First-principles data

## In$_{3}$GaSe$_{3}$S (No. 156), +1% biaxial strain in the (0001) plane
PET-OMAD-S+D3(BJ) (machine-learned potential) results
volume: 26.0 Å³ per atom

## Ge$_{2}$ZrNbO$_{6}$ (No. 123)
SevenNet-0 (machine-learned potential) results
volume: 13.9 Å³ per atom

## SnBi$_{2}$Sb$_{2}$Te$_{7}$ (No. 164), at 0.5 GPa
PBE+D3(BJ) results
volume: 31.9 Å³ per atom

## W$_{2}$Mo$_{3}$N$_{5}$ (No. 187), +2.4% uniaxial strain along [0001]
MACE-MPA-0 (machine-learned potential) results
volume: 10.0 Å³ per atom